Computed values

Crystal & Symmetry & System & Functional & Remark & Surface energy [J/m²] \\
\hline
Ge3Se4 & C2/m & (110) face, t_film = 14.3 Å & LDA & doubtful: it includes the strain energy of another functional's geometry & 0.35 \\
ScZn2 & P63/mmc & (10-10) face, t_film = 9.0 Å & vdW-DF-C09 & doubtful: it includes the strain energy of another functional's geometry & 1.91 \\
Co2NiCu2 & R-3m & (10-11) surface, 8.5 Å film & GGA-PBEsol & - & 2.46 \\
kotulskite (PdTe) & P63/mmc & (10-10) face, t_film = 10.8 Å & HSE06 & doubtful: it includes the strain energy of another functional's geometry & 0.40 \\
Ta5Mo4Ni & P4/mmm & (101) surface, 9.4 Å film & HSE06 & doubtful: it includes the strain energy of another functional's geometry & 3.33 \\
NdY3S6 & P21/m & (001) surface, 10.6 Å film & GGA-PBEsol & - & 0.95 \\
Zr3Sn & Pm-3m & (111) face, t_film = 15.3 Å & HSE06 & doubtful: it includes the strain energy of another functional's geometry & 1.50 \\
TaPt2 & Pnma & (001) surface, 17.0 Å film & mBEEF & doubtful: it includes the strain energy of another functional's geometry & 2.08 \\
Pd6CuAl2 & Fmmm & (100) face, t_film = 6.0 Å & GGA-PBEsol & - & 1.80 \\
Ca2NF & Fd-3m & (001) face, t_film = 12.3 Å & HSE06 & - & 0.63 \\
YWN3 & Pmc21 & (010) face, t_film = 5.9 Å & HSE06 & - & 0.80 \\
Ti2TaMo6 & C2/m & (010) face, t_film = 19.8 Å & HSE06 & doubtful: it includes the strain energy of another functional's geometry & 3.07 \\
Ni2Cu & C2/c & (001) face, t_film = 10.1 Å & HSEsol & doubtful: it includes the strain energy of another functional's geometry & 1.41 \\
K6AsBi & P-6m2 & (11-20) face, t_film = 11.9 Å & r²SCAN & - & 0.25 \\
Ba3SiCl2 & Immm & (100) face, t_film = 7.0 Å & r²SCAN & - & 0.56 \\
NbMoO4 & I-4m2 & (100) surface, 4.0 Å film & HSE12s+SOC & doubtful: it includes the strain energy of another functional's geometry & 0.94 \\